First-principles data

GGA-PBEsol run on Cs2KCu3As2 [R-3m] (remark: doubtful: the cell and its end members may not have kept one structure) finished: energy of mixing from K3Cu3As2 and Cs3Cu3As2 in the R-3m structure = 47.68 meV/atom